With r²SCAN, we obtain for Ga<sub>2</sub>Cu<sub>2</sub>TeS<sub>3</sub> (#5) a volume per atom of 20.6 Å³ per atom.